rev-vdW-DF2 gives SiHOC(CH3)(CHC(CH3)(O))* → acac* + SiH* on Pt(111) (acac: acetylacetonate) an O-Si bond length in the transition state (breaking bond) of 2.46 Å, a magnitude of the TS imaginary frequency with the slab atoms held fixed of 55 cm-1, a Bader charge on the adsorbate in the transition state (net) of 1.26 e and a zero-point energy contribution to the forward activation barrier of -0.05 eV.